crystal  space group  system  functional  remark  surface energy [J m⁻²]
Ni2GeSi  P21/m  (111) surface, no spin  r2SCAN  -  1.55
cubic Cu<sub>3</sub>Er<sub>3</sub>Sb<sub>4</sub>  #220  (111) facet  r2SCAN  may be polar  1.17
Ti2CrRh  P4/mmm  (211) surface  r2SCAN  -  2.49
Hf4ON  P2/m  (100) surface  r2SCAN+rVV10  -  2.19
hexagonal Ga<sub>2</sub>Y  #191  (10-11) facet  r2SCAN  -  1.12
Zr3Pd4  R-3  (41-50) surface  r2SCAN  -  1.71
Ge5Se6  C2/m  (131) surface  r2SCAN  -  0.10
In7BSe20  Cm  (001) surface  r2SCAN+rVV10  -  0.25